{"formula": "Nb₃Mn", "sg": "Cmmm", "xc": "hybrid DFT (HSE06)", "remark": "without LO-TO splitting", "highest Γ-point phonon frequency [1/cm]": 258}
{"formula": "Au₂Al₂SSe₃", "sg": "C2", "xc": "DFT (PBEsol)", "static relative permittivity": 12.5}
{"formula": "Mg4Sc4ZnAg", "sg": "Cmmm", "xc": "DFT (r2SCAN)", "minimum optical phonon frequency ω_min at the Γ point (imaginary modes negative) [1/cm]": 39.27}
{"formula": "ZnLaSn", "sg": "I4/mmm", "case": "fixed MgLaSn cell", "xc": "DFT (PBEsol)", "free-carrier plasma energy averaged over all directions [eV]": 2.755, "bare in-plane plasma frequency ω_p,ab [eV]": 2.997, "intraband plasma energy for polarisation parallel to the c axis [eV]": 2.189, "(ρλ)_avg over directions [10⁻¹⁶ Ω m²]": 27.21, "basal-plane resistivity scaling figure of merit (ρ_0λ) [10⁻¹⁶ Ω m²]": 25.06, "ρ_0λ along c [10⁻¹⁶ Ω m²]": 32.86}
{"formula": "Fe₃Ni₃SbAs₂", "sg": "P6̄2m", "xc": "SevenNet-0 (machine-learned potential)", "remark": "not the ground state", "formation enthalpy [eV/atom]": -0.05}
{"formula": "rubidium iodate", "sg": "Pmn2₁", "xc": "MACE-MPA-0 (machine-learned potential)", "formation enthalpy [eV/atom]": -1.16}
{"formula": "CrCu₂Pd", "sg": "P4/mmm", "xc": "hybrid DFT (HSE06)", "remark": "without LO-TO splitting", "highest Γ-point phonon frequency [1/cm]": 240}
{"formula": "silicon monophosphide", "sg": "R3̄m", "case": "+2% isotropic strain within the (0001) plane", "xc": "PET-OMAD-S+D3(BJ) (machine-learned potential)", "total energy per atom referenced to zero strain [meV atom⁻¹]": 8.324, "average in-plane normal stress (+ tensile, − compressive) [GPa]": 3.520}
{"formula": "Ag₂TiS₃", "sg": "Cmc2₁", "xc": "AM05", "computed E_g^dir [eV]": 0.624}
{"formula": "Cs₄H₄TeSSe₂", "sg": "Cm", "xc": "DFT (r2SCAN)", "formation enthalpy [eV/atom]": -0.82}
{"formula": "baria", "sg": "P4₂/mnm", "xc": "DFT (r2SCAN)", "energy relative to the rock-salt phase [meV atom⁻¹]": 96.32}
{"formula": "AgCd2GaSe4", "sg": "I-4", "xc": "DFT (PBEsol)", "remark": "doubtful: the gap is so narrow that the bands may be inverted", "m_h* (harmonic average over directions) [m₀]": 0.085}
{"formula": "NaLi₂YP₂", "sg": "P3̄m1", "xc": "hybrid DFT (HSE06)", "computed bandgap energy [eV]": 1.08}
{"formula": "NbRuRhPt", "sg": "Pmmm", "xc": "r2SCAN+SOC", "volume per atom [Å^3/atom]": 14.8}
{"formula": "BaCuSi₂P₃", "sg": "P2₁/m", "xc": "TASK", "m_h* (harmonic average over directions) [m₀]": 0.590}
{"formula": "KAg₂YCl₆", "sg": "R3̄", "xc": "HSE06+BSE", "exciton binding energy (lowest direct state) [eV]": 1.270, "spectral position of the lowest-energy bright exciton [eV]": 3.680, "refractive index at 589 nm including excitonic effects": 1.837}